Calculated properties

1. amorphous InGaZnO$_4$ quenched at 3 K/ps, O atom (bonded to 3 In and 1 Zn; 2.94 Å from the defect) at an O vacancy holding two H (charge 0; as two H on metals; the missing O was bonded to 3 In and 1 Zn; nearest metals Zn at 1.9 Å, In at 2.2 Å, In at 2.2 Å, In at 2.3 Å and Ga at 3.1 Å): HSE06 on r2SCAN geometries (remark: such values missed their lab check; a learned potential made the glass) ¹⁷O NMR quadrupolar coupling parameter C_Q 2.16 MHz